Computed values

Calculations on cubic Tb2O3 with r2SCAN yield an average Bader charge of Tb of 2.16 e and an average Bader charge of O of -1.44 e.
Calculations on RhPdZnIn (space group No. 216) with r2SCAN yield an average Bader charge of Rh of -0.64 e, an average Bader charge of Pd of -0.53 e, an average Bader charge of Zn of 0.45 e and an average Bader charge of In of 0.71 e.
With r2SCAN, we obtain for Ba3Sr2Ca8 (space group No. 12) an average Bader charge of Ba of 0.61 e, an average Bader charge of Sr of 0.63 e and an average Bader charge of Ca of -0.38 e.
With r²SCAN+U, we obtain for K2Mn3(HPO3)4 (space group No. 166) an average Bader charge of K of 0.88 e, an average Bader charge of Mn of 1.60 e, an average Bader charge of H of -0.59 e, an average Bader charge of P of 3.66 e and an average Bader charge of O of -1.57 e.